Calculated properties

Within r2SCAN meta-GGA, the Σ59 (7-13)[11-2] symmetric tilt grain boundary in rock-salt ZrN (remark: not checked against measurements) is found to have a work of separation of 2.22 J m-2.
Within HSE06 ΔSCF, a Si atom (bonded to 3 Si at 2.35 to 2.42 Å; 0.0 Å from the defect's centre; 0.4 Å into the Si from the Si/SiO2 interface at the channel's lower face) at a Si dangling bond (backed by three Si) (charge -1; 0.4 Å into the Si from the Si/SiO2 interface at the channel's lower face) in a stack of HfO2/SiO2 on Si(001) (remark: atoms' shifts narrowly missed their lab check; one small model of the interface; the frozen core made Si's shifts 12% too large in test molecules) is found to have a ΔBE (Si 2p, same atom, with defect minus without) of -1.45 eV.
Within transition-state theory on PBEsol with r2SCAN+rVV10's prefactor, a single Cu adatom on Cu(100) with Sn in a quarter of its top layer (remark: not checked against measurements; the adatom is partly embedded, or the surface buckles under it; the added element's arrangement is assumed) is found to have a per-path rate constant for hopping in the lowest-barrier direction at 25 °C of 2500 s⁻¹, a per-path rate constant for hopping in the lowest-barrier direction at 100 °C of 190000 s⁻¹, a per-path rate constant for hopping in the lowest-barrier direction at 250 °C of 2.7e+07 s⁻¹ and a per-path rate constant for hopping in the lowest-barrier direction at 400 °C of 4.3e+08 s⁻¹.
The etch step (*O)SiF3 + HCl(g) → *OH + SiClF3(g) (HCl breaking the last Si-O back bond; once the site has reacted with 2 HF) on amorphous SiO2 surface with 4.1 OH nm⁻² (one Si at the site coordinated before the step to F at 1.56, 1.57 and 1.57 Å and O at 1.60 Å, 1.45 nm² simulation cell) was studied in r2SCAN+rVV10 (remark: this method missed its lab check on barriers; one patch of a glass that a learned potential made; one site of one small amorphous model; the surface is metastable, as it has a lower form), where its intrinsic barrier from the adsorbed state equals 1.31 eV, its energy of the TS referenced to the separated reactants equals 0.90 eV and its reverse activation energy from the adsorbed products equals 0.80 eV.
Within r2SCAN meta-GGA, an In atom (bonded to 5 O; 3.81 Å from the defect) at interstitial H (charge +1; as a hydroxyl; nearest metals Zn at 2.4 Å, Zn at 2.6 Å, In at 2.7 Å, Ga at 3.0 Å and In at 3.0 Å) in melt-quenched amorphous InGaZnO4 (quench rate 270 K/ps) (remark: not checked against measurements; a learned potential made the glass; includes a lasting rearrangement of the glass; without the cell's charged background, about 0.2 eV higher per unit of positive charge; with the core hole its sign may differ) is found to have an In 1s binding energy shift in the initial-state approximation, relative to the In mean in the pristine film of 0.32 eV and an initial-state indium 1s core-electron binding energy minus that of the same atom without the defect of -0.04 eV.
Within HSE06 hybrid DFT, interstitial O in non-crystalline Ga2O3 (site where the 0 charge state forms a peroxide anion, each O coordinated to two Ga, at 1.93 and 2.05 Å for one O and 1.85 and 2.02 Å for the other) (remark: a learned potential made the glass; not checked against measurements, and a related check on crystals missed; a single hole may be bound too weakly; one site in one model) is found to have a correlation energy U of -0.75 eV.
H3PO4-facilitated water attack on cluster-modeled SiO2 (Si(OH)2F-OSiH3) with Si-O bond rupture in an aqueous medium (3 added explicit waters, c(etchant) = 1 mol/L, along the associative path) was studied in PBE0-D3(BJ)/SMD//B3LYP-D4 (remark: this method missed its lab check; a structure keeps a stray imaginary mode), where its Gibbs energy ΔG at 25 °C of the third intermediate (an adduct) referenced to infinitely separated reactants equals 44.4 kJ/mol.
Within scalar-relativistic r2SCAN, an isolated neutral Cu–Y atom pair (for the lowest state found, signed by the polarity of the yttrium end) is found to have a dipole moment with the atoms 0.25 Å apart of -1.25 D, a dipole moment with the atoms 0.3 Å apart of 6.98 D, a dipole moment with the atoms 0.35 Å apart of 5.87 D, a dipole moment with the atoms 0.4 Å apart of 3.81 D, a dipole moment with the atoms 0.45 Å apart of 2.11 D and a dipole moment with the atoms 0.5 Å apart of 1.52 D.
Within a mean-field microkinetic model on rev-vdW-DF2 (worse than guessing on published processes), thermal ALD of Al3Sc on Al/Sc-terminated Al3Sc(111) from Sc(MeCp)3, then AlH3(N(CH3)3) (doses: 10 Pa for 2 s then 100 Pa for 10 s, with 5 s purges) (remark: this model missed its lab check; growth from the precursor alone may be false; the precursor already loosens a ligand as it lands; the model has no sink for the precursor's carbon, so any that stays limits growth; saturation is unsure, as dense layers rebuild the surface; the cycles deposit an excess of the co-reactant's metal; the co-reactant alone keeps depositing its own metal) is found to have a net growth per cycle of aluminum at a deposition temperature of 100 °C of 230000 atoms/nm² and a net growth per cycle of scandium at a deposition temperature of 100 °C of 0.00 atoms/nm².
Within LAK on r2SCAN geometries, an O atom (bonded to 2 In and 2 Zn at 1.99 to 2.22 Å) in a-InGaZnO (In:Ga:Zn = 2:1:2) (sample 3, generated by quenching, no defect introduced) (remark: such values missed their lab check; a learned potential made the glass) is found to have a ¹⁷O quadrupolar coupling constant C_Q of 3.32 MHz.
An O atom (in CO; bonded to C) of reacted CO2 (split into O (on Al and Ni) and CO (on Ni)) on clean (110)-oriented NiAl surface (surface coverage 1.08 nm⁻²) was studied in PBEsol ΔSCF on r2SCAN+rVV10 geometries (remark: its lab check passed, but had no case like this; other products may be lower), where its E_B(O 1s) (E_F = 0, calibrated to one experimental line) equals 532.48 eV.
Cu migration by the vacancy mechanism in MoSi2 (I4/mmm) (on Mo's site, paired with a vacancy of Mo) was studied in r2SCAN meta-GGA (remark: not checked against measurements; may not be converged with the cell's size), where its solute–vacancy binding energy (positive = attractive) equals 0.27 eV.
diffusion of the As interstitial or interstitialcy along the Σ19 (331)[1-10] symmetric tilt grain boundary in diamond-cubic Si (net charge 0 e) was studied in r2SCAN meta-GGA (remark: not checked against measurements), where its energy barrier to migration along [1-10] equals 0.69 eV.
the loss of one H atom from adsorbed CH3C(CH2)NH2 to the Co(0001) surface, leaving CH3C(CH)NH2* and H* was studied in r2SCAN+rVV10//rev-vdW-DF2 (remark: the same calculation in rev-vdW-DF2 missed its lab check), where its E_TS − E_IS, with the adsorbed reactant as initial state equals 0.50 eV and its transition-state energy relative to the gas-phase reactant equals -1.12 eV.
the aqueous cleavage of the Si-N bond of Si(SiH3)(NH2)2-NHSiH3 (a cluster model of silicon-rich nitride) by F⁻ (3 further explicit waters, etchant at 1 mol/L, associative path) was studied in DLPNO-CCSD(T)/CBS//B3LYP-D4 plus ωB97M-V/SMD solvation (remark: this method missed its lab check; in ωB97M-V/SMD it lies below a neighboring minimum, so is no barrier from that side), where its G(TS2) − G(separated reactants) for H transfer at 25 °C equals 72.8 kJ/mol.
Within PBE0-D3(BJ), the gas-phase reaction Zr(tBu)(OMe)3 → ZrH(OMe)3 + Me2C=CH2 (remark: not checked against measurements) is found to have a reaction enthalpy change, ΔH_rxn (298 K) of 102.7 kJ/mol and a reaction entropy ΔS_r (298 K, 1 bar) of 168 J/(mol K).